We ran PBEsol ΔSCF on r²SCAN+rVV10 geometries on a surface Hf atom (bonded to 6 O, and to Cl of the adsorbate; 1.3 Å below the adsorbate-free surface's top heavy atom; one of 3 alike) beside the adsorbed product of the step SiCl4 → SiCl3* + Cl* on bare (-111) surface of monoclinic HfO2 (coverage 0.76 × 10¹⁴ cm⁻²) (remark: its lab check passed, but had no case like this; the product may have lower forms; less sure for a transition metal in a compound) and found that its ΔE_B(Hf 4f7/2) relative to the substrate line is 0.07 eV.